Relaxed structures from a DFT study of the gas-phase abstraction Ir(Me-amd)(CO)2 + CH3 → Ir(CH3NC(CH3)NCH2)(CO)2 + CH4; Me-amd: N,N'-dimethylacetamidinate

They can include metastable forms and fragments. Learned potentials proposed many of the starting structures.

A free molecule (6 C, 8 H, 1 Ir, 2 N and 2 O atoms, doublet), relaxed in ωB97X-D3(BJ):
19
pbc="F F F"
Ir 0.292 -1.589 -0.512
C 1.958 -0.227 -0.778
H 2.691 -0.407 -1.573
H 2.365 -0.466 0.229
N 1.353 1.022 -0.854
C 0.301 1.218 -0.048
C -0.075 2.629 0.303
H 0.001 2.788 1.39
H 0.605 3.323 -0.206
H -1.111 2.851 0.004
N -0.394 0.165 0.345
C -1.62 0.339 1.112
H -1.507 1.103 1.896
H -2.457 0.631 0.456
H -1.88 -0.61 1.596
C -1.218 -2.641 -0.15
O -2.145 -3.279 0.074
C 1.144 -3.002 -1.371
O 1.697 -3.848 -1.912

The reactants' complex (7 C, 12 H, 1 Ir, 2 N and 2 O atoms, doublet), relaxed in ωB97X-D3(BJ):
24
pbc="F F F"
Ir 0.012 -0.03 -1.924
C 0.167 -2.481 0.268
H 0.907 -2.852 0.998
H 0.095 -3.225 -0.537
H -0.816 -2.429 0.772
N 0.56 -1.211 -0.296
C 0.925 -0.159 0.431
C 1.157 -0.19 1.911
H 1.69 0.704 2.257
H 1.73 -1.085 2.194
H 0.181 -0.236 2.42
N 0.993 0.916 -0.346
C 1.2 2.265 0.123
H 1.392 2.917 -0.741
H 0.32 2.667 0.659
H 2.075 2.34 0.791
C -0.827 -1.241 -3.054
O -1.344 -2.019 -3.719
C -0.309 1.359 -3.112
O -0.497 2.248 -3.813
C -2.387 0.427 1.186
H -2.038 0.281 0.16
H -2.211 1.38 1.69
H -2.976 -0.346 1.683
